Calculated properties

Cr6Cu2CN in Fm-3m, No. 225 was studied in MACE-MPA-0 (machine-learned potential) (remark: doubtful: the cell and its end members may not have kept one structure), where its mixing energy relative to Cr3CuN and Cr3CuC in the Pm-3m structure equals -10.98 meV atom⁻¹.